Computed values

- adsorbate-free Cu(100) surface, ordered monolayer of the carboxylic acid C9H18O2 (R-COOH → RCOO* + ½ H2, R = octyl), 4.51 molecules per nm², 2 per cell: rev-vdW-DF2 (remark: this kind of calculation missed its lab check) monolayer thickness (from the uncoated surface's top atom to the molecules', not counting H) 10.4 Å
- amorphous mixed oxide of indium, gallium and zinc in the atomic proportions 5:1:6, Zn atom (bonded to 4 O at 1.94 to 2.07 Å), defect-free, quenched sample 3: r2SCAN (remark: such values missed their lab check; a learned potential made the glass) quadrupole coupling C_Q of ⁶⁷Zn 15.4 MHz, field-gradient asymmetry η 0.59